DFT results

monoclinic hafnia, complex of a Ca substitutional on Hf and a F substitutional on O (CaHf–FO), charge -1, on the O site with 3 Hf at 2.04 to 2.14 Å, atom: Hf with 6 O at 2.03 to 2.22 Å and 1 F at 2.09 Å, 2.1 Å from the defect; r2SCAN ΔSCF (remark: such values missed their lab check, which had only other elements; the frozen core may make Hf's shifts 10 to 20% too large); Hf 4f core-level shift relative to the perfect crystal 0.12 eV; initial-state Hf 4f binding-energy shift with respect to the pristine crystal 0.08 eV; final-state contribution to the Hf 4f core-level shift relative to the perfect crystal 0.04 eV
o-Hf0.5Zr0.5O2(100)/a-SiO2 heterostructure, Hf atom (bonded to 6 O at 1.96 to 2.82 Å and 1 H at 1.98 Å; bonded to the added H; 1.3 Å into the orthorhombic Hf0.5Zr0.5O2 from the interface) at an O vacancy with added H (charge +1; 0.4 Å into the orthorhombic Hf0.5Zr0.5O2 from the interface) in a stack; PBEsol ΔSCF on HSE06 geometries (remark: atoms' shifts narrowly missed their lab check; one small model of the interface; the alloy is an ordered stand-in; includes a wider rearrangement of the stack; the frozen core made Hf's shifts 21% too large in test molecules); hafnium 4f binding-energy shift relative to the mean line inside defect-free orthorhombic Hf0.5Zr0.5O2 -0.03 eV; initial-state ΔE_B of Hf 4f relative to the mean line in orthorhombic Hf0.5Zr0.5O2 without the defect -0.10 eV; Hf 4f ΔBE, final-state part (ref. mean line inside defect-free o-Hf0.5Zr0.5O2) 0.07 eV
amorphous HfO2 on an amorphous SiO2 substrate, Hf atom (bonded to 6 O at 1.97 to 2.73 Å; 2.1 Å from the defect's centre; 4.8 Å into the amorphous HfO2 from the other interface) at an O vacancy (charge +1; spin moment 1 μB; 5.5 Å into the amorphous HfO2 from the interface) in a stack; HSE06 ΔSCF (remark: atoms' shifts narrowly missed their lab check; one small model of the interface; the mean of any spin-split line; the frozen core made Hf's shifts 21% too large in test molecules); ΔBE (Hf 4f, same atom, with defect minus without) -0.24 eV